Within r²SCAN, Y,F-codoped polar orthorhombic ZrO2 (Pca2₁) with Y on 12.5% of cation sites and F on 6.25% of anion sites (all stresses relaxed to zero, one SQS model Zr28Y4O60F4, homogeneous (not domain-wall) switching with polar and spacer layers swapped) (remark: not checked against measurements) is found to have a switching barrier of 75.2 meV per formula unit, an energy of the reversed state relative to the start, with the dopants left in place of 63.1 meV per formula unit and a spontaneous polarization (half the charge switched along c) of 46.6 μC/cm².
Within GGA-PBEsol, wurtzite Al0.83Sc0.17N with 4.17% La on the cation sublattice (unstressed, one Al38Sc8La2N48 SQS, +P to −P along the lowest unconstrained path located, 48 f.u. switched) (remark: not checked against measurements) is found to have a switching barrier of 66.6 meV per formula unit.
wurtzite AlN with 33.3% Cr on the cation sublattice (stress-free, one Al32Cr16N48 SQS, homogeneous ferroelectric reversal along the path through the layered-hexagonal nonpolar reference) was studied in GGA-PBEsol (remark: not checked against measurements; a structure has almost no gap, so the k-mesh may be too coarse; an electronic state is unsure), where its switching barrier equals 50.7 meV per formula unit and its energy of the reversed state relative to the start, with the dopants left in place equals 4.7 meV per formula unit.
Within r²SCAN, wurtzite AlN with Mg on 25% of the cation sites and Ta on 12.5% of the cation sites ((0001) film at +3% biaxial strain, one quasi-random Al30Mg12Ta6N48 cell, lowest unconstrained path found for polarization reversal in 48 formula units) (remark: not checked against measurements) is found to have a switching barrier of 46.7 meV per formula unit.
wurtzite AlN with 29.2% Sc on the cation sublattice (stress-free, one Al34Sc14N48 SQS, homogeneous ferroelectric reversal along the path through the layered-hexagonal nonpolar reference) was studied in r2SCAN+rVV10 (remark: not checked against measurements), where its switching barrier equals 102.2 meV per formula unit and its energy of the reversed state relative to the start, with the dopants left in place equals 2.4 meV per formula unit.
wurtzite GaN with 8.33% Gd on the cation sublattice (film orientation (0001), biaxial strain +1%, one Ga44Gd4N48 SQS, switching path: uniform, via layered hexagonal) was studied in HSE06 on r2SCAN+rVV10 geometries (remark: not checked against measurements), where its switching barrier equals 470.0 meV per formula unit.
O-doped wurtzite AlN with O on 6.25% of anion sites and charge-compensating vacancies on 2.08% of cation sites (stress-free Al47N45O3 supercell, lowest-barrier unconstrained polarization reversal pathway found in 48 f.u.) was studied in r2SCAN+rVV10 (remark: not checked against measurements), where its switching barrier equals 83.3 meV per formula unit.
Within DFT-LDA, V,N-codoped polar orthorhombic HfO2 (Pca2₁) with V on 12.5% of cation sites and N on 6.25% of anion sites (unstressed, one Hf28V4O60N4 SQS, +P to −P along the lowest unconstrained path located, 32 f.u. switched) (remark: not checked against measurements) is found to have a switching barrier of 57.8 meV per formula unit.
polar orthorhombic (Pca21) HfO2 with Mg on 3.12% of the cation sites and compensating vacancies on 1.56% of the O sites ((111) film at +3% biaxial strain, one quasi-random Hf31MgO63 cell, uniform polarization reversal with oxygen crossing the cation planes, through Pbcm) was studied in DFT-LDA (remark: not checked against measurements), where its switching barrier equals 172.3 meV per formula unit, its energy of the reversed state relative to the start, with the dopants left in place equals -2.6 meV per formula unit and its spontaneous polarization (half the charge switched along c) equals 72.3 μC/cm².
Within HSE06 on r2SCAN+rVV10 geometries, polar orthorhombic (Pca21) ZrO2 with Be on 3.12% of the cation sites and compensating vacancies on 1.56% of the O sites (stress-free, one quasi-random Zr31BeO63 cell, uniform polarization reversal through the tetragonal structure) (remark: not checked against measurements) is found to have a switching barrier of 21.4 meV per formula unit.
Within HSE06 on r2SCAN+rVV10 geometries, polar orthorhombic (Pca21) HfO2 with Gd on 6.25% of the cation sites, Ce on 3.12% of the cation sites and compensating vacancies on 1.56% of the O sites (stress-free, one quasi-random Hf29Gd2CeO63 cell, uniform polarization reversal through the tetragonal structure) (remark: not checked against measurements) is found to have a switching barrier of 59.5 meV per formula unit.
Within DFT-LDA, Lu,Nb-codoped polar orthorhombic HfO2 (Pca2₁) with 6.25% Lu and 6.25% Nb on the cation sites (fully relaxed, one Hf28Lu2Nb2O64 SQS, uniform shift-across (SA) switching path through Pbcm, O passing through the cation planes) (remark: not checked against measurements) is found to have a switching barrier of 158.1 meV per formula unit, an energy of the reversed state relative to the start, with the dopants left in place of 0.6 meV per formula unit and a spontaneous polarization (half the charge switched along c) of 67.0 μC/cm².